| Crystal | Symmetry | System | Method | Result |
|---|---|---|---|---|
| FeNi3B2 | Fmm2 | +0.75% biaxial strain in the (100) plane | DFT (PBE) | largest B–ligand distance in the first coordination shell 2.167 Å; strain along the (100) plane normal -0.717 % |
| MnFe2CoB2 | Cm | -0.8% biaxial strain in the (001) plane | DFT (PBE) | largest B–ligand distance in the first coordination shell 2.171 Å; strain along the (001) plane normal 0.560 % |
| VMnAl2B2 | Amm2 | +2% biaxial strain in the (001) plane | DFT (PBEsol) | largest B–ligand distance in the first coordination shell 1.739 Å; strain along the (001) plane normal -1.718 % |
| orthorhombic RuB<sub>2</sub> | - | uniaxial strain ε = -2.4% along [100] | DFT (PBEsol) | largest B–ligand distance in the first coordination shell 1.860 Å; mean transverse normal strain 0.515 % |